α-cristobalite SiO2(101) with 4.9 single silanols per nm², band of the O-H stretch of hydrogen-bonded OH bonded to Ge (the higher in wavenumber of 2 such; one mode per cell) at the reacting site before the step Ge-O-H* + Hf(NMe2)4 → Ge-O-Hf(NMe2)3* + HNMe2 (earlier: GeCl4 binds at O-H and loses Cl as HCl, then H2O replaces the grafted group's Cl with OH, releasing HCl (three times)), 1.6 nm² cell / rev-vdW-DF2 (remark: such values missed their lab check in r2SCAN+rVV10) / harmonic wavenumber 3367 cm-1